First-principles data

Crystal & Symmetry & Case & Functional & Remark & Substitution energy E_sub [eV] \\
\hline
GaAlPSb & Pm & Se substituting for P (site 1 of 2), 1 in 8 & DFT-PBEsol & - & 0.4 \\
TaRh₂Zn & I4/mmm & Cu(Zn) center, 1 in 8 & DFT-PBEsol & - & 0.5 \\
Mg3Cd2ZnS6 & P3m1 & Al substituting for Zn, 1 in 4 & PET-OMat-S+D3(BJ) (machine-learned potential) & - & -0.2 \\
YNi₃Cu₂ & P6/mmm & Co(Ni) center, 1 in 18 & DFT (LDA) & doubtful: it includes the strain energy of another functional's geometry & 0.5 \\
zinc blende lithium bromide & - & Te(Br) center, 1 in 27 & DFT-PBEsol & - & 3.5 \\
Cd₄ZnS₄Te & R3m & Cu(Cd) center (site 4 of 4), 1 in 16 & SevenNet-l3i5 (machine-learned potential) & - & 1.2 \\
IrNi3 & P4/mmm & Pt substituting for Ir, 1 in 8 & DFT-r2SCAN & - & -0.3 \\
CdSnZn₂Te₄ & I4̄ & Ga(Cd) center, 1 in 4 & DFT-HSE06 & doubtful & 1.2 \\
IrSn & P3̄m1 & vanadium-for-Sn substitution, 1 in 18 & optB86b-vdW & doubtful: it includes the strain energy of another functional's geometry & 0.6 \\
SrAgO₂ & P4/mmm & S(O) center, 1 in 16 & DFT-PBEsol & - & 2.0 \\
Ga2GeO5 & Pnnm & Sn substituting for Ga (6-fold site), 1 in 8 & DFT-PBEsol & - & 2.0 \\
ordered PbS₀.₈₇₅Se₀.₁₂₅ & Cmmm & I(S) center (site 2 of 3), 1 in 14 & MACE-MPA-0 (machine-learned potential) & - & 0.4 \\